Simulation summary

Q: What does PBEsol on HSE06 geometries give for interstitial nitrogen in 3C-SiC [F-43m] (polytype: 3C, charge: +2, electron spin: 1/2, symmetry: ~C2v)?
A: The N↑ − N↓ summed over all C atoms is 0.39 electrons, the N↑ − N↓ summed over all N atoms is 0.41 electrons and the N↑ − N↓ summed over all Si atoms is 0.20 electrons.